Simulation summary

1. ordered Hf0.5Ti0.5C (11-20) [No. 166], 9.4 Å film: LDA E_surf 4.0 J m-2
2. Al2ScYN4 (11-20) [No. 166], 7.8 Å film: PBE (remark: doubtful: it includes the strain energy of another functional's geometry) E_surf 2.1 J m-2
3. NiPd2IrGe2 (001) [No. 115], 6.4 Å film: PBE E_surf 1.2 J m-2
4. Ca2N (dicalcium nitride) [No. 166], (11-20)-oriented surface, 7.1 Å film: PET-OMat-S (machine-learned potential) E_surf 0.6 J m-2
5. Ba2PCl (11-20) [No. 166], 9.2 Å film: r2SCAN E_surf 0.6 J m-2
6. orthorhombic distrontium silicide (010), 10.3 Å film: PET-OMAD-S (machine-learned potential) E_surf 0.6 J m-2
7. sinoite (disilicon dinitride oxide), (110)-oriented surface, 18.8 Å film: PBE (remark: doubtful: it includes the strain energy of another functional's geometry) E_surf 1.8 J m-2
8. GaInScN3 (11-20) [No. 156], 6.3 Å film: PET-OMat-S (machine-learned potential) E_surf 1.5 J m-2
9. IrPt [C2/m], (100) surface, 4.5 Å film: PBE E_surf 1.9 J m-2
10. CoMn2O3 (001) [No. 71], 13.4 Å film: PET-OMat-S (machine-learned potential) E_surf 1.2 J m-2
11. ferruccite (NaBF4) [Cmcm], (001) surface, 3.4 Å film: PBEsol E_surf 0.1 J m-2
12. rutile vanadium dioxide (001) [No. 136], 4.2 Å film: vdW-DF-cx (remark: doubtful: it includes the strain energy of another functional's geometry) E_surf 1.9 J m-2
13. AlInO3 (10-10) [No. 194], 11.3 Å film: PBEsol E_surf 1.1 J m-2
14. NaCl-type calcium sulfide (110), 10.0 Å film: r2SCAN (remark: doubtful: it includes the strain energy of another functional's geometry) E_surf 1.1 J m-2
15. PtSTe (11-20) [No. 156], 9.6 Å film: r2SCAN (remark: doubtful: it includes the strain energy of another functional's geometry) E_surf 0.9 J m-2
16. GaAgSeTe (010) [No. 9], 8.6 Å film: PET-OMAD-S (machine-learned potential) E_surf 0.3 J m-2
17. LiAg3Cl4 [C2/m], (100) surface, 19.1 Å film: PET-OMat-S+D3(BJ) (machine-learned potential) E_surf 0.5 J m-2
18. CdO (cadmium oxide) [No. 225], (001)-oriented surface, 21.5 Å film: AM05 (remark: doubtful: it includes the strain energy of another functional's geometry) E_surf 0.6 J m-2 [experiment: CdO (Fm-3m): mean surface energy 0.5 J/m² (rough surface enthalpy from heat of dissolution of powder, heat of solution calorimetry)]
19. Pb2Pd (101) [No. 140], 6.8 Å film: PET-MAD-S 1.6 (machine-learned potential) E_surf 0.6 J m-2
20. hcp Ag [P63/mmc], (0001) surface, 7.2 Å film: SCC-DFTB (tight binding) E_surf 1.1 J m-2 [experiment: Ag (Fm-3m): mean surface energy 1.14 J/m² (crystal-vapour)]
21. BiAgAsI (11-20) [No. 160], 6.2 Å film: r2SCAN E_surf 0.3 J m-2
22. TiO2 (titanium dioxide) [No. 180], (10-11)-oriented surface, 7.8 Å film: PBEsol E_surf 0.3 J m-2 [experiment: TiO2 (rutile, P42/mnm): mean surface energy 2.2 J/m² (calorimetry)]
23. Al2Cu [C2/m], (100) surface, 15.9 Å film: EAM (force field) E_surf 1.4 J m-2
24. L10 titanium aluminide (110), 6.0 Å film: SevenNet-l3i5 (machine-learned potential) E_surf 1.5 J m-2
25. LiCoAs [P4/nmm], (100) surface, 9.4 Å film: r2SCAN+rVV10 (remark: doubtful: it includes the strain energy of another functional's geometry) E_surf 1.4 J m-2
26. TaHfSi2 (11-20) [No. 166], 5.5 Å film: PBEsol E_surf 2.1 J m-2
27. ZrGeTe (100) [No. 129], 7.7 Å film: PBEsol (remark: doubtful: it includes the strain energy of another functional's geometry) E_surf 1.3 J m-2
28. rock salt rubidium hydride (110), 4.2 Å film: PBEsol E_surf 0.2 J m-2
29. AlCu [R-3m], (10-11) surface, 4.8 Å film: r2SCAN (remark: doubtful: it includes the strain energy of another functional's geometry) E_surf 1.1 J m-2
30. ordered Ge0.5Si0.5O2 (010) [No. 14], 8.7 Å film: PBEsol E_surf 1.2 J m-2
31. Al2Hf4CN (11-20) [No. 164], 6.4 Å film: PBE (remark: doubtful: it includes the strain energy of another functional's geometry) E_surf 2.2 J m-2
32. NiTiSi4 (11-20) [No. 166], 3.6 Å film: PBE (remark: doubtful: it includes the strain energy of another functional's geometry) E_surf 1.5 J m-2